formula, functional, remark, segregation energy relative to the most stable site in bulk Au (negative = favourable) [eV]
S diffusion along the Σ5 (310)[001] symmetric tilt grain boundary in fcc Au, r²SCAN, this method missed its lab check, -0.80